compound	system	theory	result
INT1 for aqueous OH⁻/N(CH3)4⁺-mediated Ge–Si cleavage in GeH(OH)2–SiH3 (SiGe cluster model)	3 further explicit waters, etchant at 1 mol/L, its parts already together, associative path; at this point: adduct	B3LYP-D4/C-PCM	Ge-Si distance (bond to the leaving group) 2.398 Å
the first transition state in the aqueous oxidation of the Ge-Si bond of GeH2(SiH3)-SiH3 (a cluster model of SiGe) by H2O2	2 further explicit waters, etchant at 1 mol/L, multistep oxidation; at this point: Si-O forms and 2 H transfers	B3LYP-D4/C-PCM	Ge-Si distance (bond to the leaving group) 2.417 Å; magnitude of the imaginary frequency 138 cm-1
transition state in the aqueous oxidation of the Ge-Si bond of GeH(SiH3)2-SiH3 (a cluster model of SiGe) by H2O2 with HCl	3 further explicit waters, etchant at 1 mol/L, its parts already together, one-step oxidation; at this point: Ge-O forms, Si-O forms, Ge-Si breaks, O-O breaks and 2 H transfers	B3LYP-D4/C-PCM	Ge-Si distance (bond to the leaving group) 2.516 Å; magnitude of the imaginary frequency 546 cm-1; Ge-O distance (forming bond) 2.659 Å; angle between the forming bond and the bond to the leaving group 41 degrees
2nd intermediate of water, aided by H3PO4, cleaving the Ge–Si bond of GeH(SiH3)(OH)–SiH3 (cluster model, SiGe) in aqueous solution	3 further explicit waters, etchant at 1 mol/L, direct path with no adduct; at this point: with the bond broken and a new group on the center	B3LYP-D4/C-PCM	Ge-Si distance (bond to the leaving group) 4.154 Å
first transition state in the aqueous oxidation of the Ge-Si bond of GeH(OH)2-SiH3 (a cluster model of SiGe) by H2O2 with HF	3 further explicit waters, etchant at 1 mol/L, its parts already together, multistep oxidation; at this point: Si-F forms, Ge-Si breaks and 4 H transfers	B3LYP-D4/C-PCM	Ge-Si distance (bond to the leaving group) 2.456 Å; magnitude of the imaginary frequency 217 cm-1
the first transition state in the aqueous cleavage of the Ge-Si bond of Ge(OH)3-SiH3 (a cluster model of SiGe) by acid hydrolysis with H3O⁺	3 further explicit waters, etchant at 1 mol/L, dissociative path; at this point: Ge-Si breaks and H transfer	B3LYP-D4/C-PCM	Ge-Si distance (bond to the leaving group) 2.695 Å; magnitude of the imaginary frequency 1197 cm-1
the third transition state in the aqueous cleavage of the Ge-Si bond of Ge(OH)-Si at a corner of a ten-atom cage cut from silicon and capped with H, as on a (111) face, with Si elsewhere (a cluster model of SiGe) by OH⁻	3 further explicit waters, etchant at 1 mol/L, associative path; at this point: H transfer	B3LYP-D4/C-PCM	Ge-Si distance (bond to the leaving group) 4.173 Å; magnitude of the imaginary frequency 1440 cm-1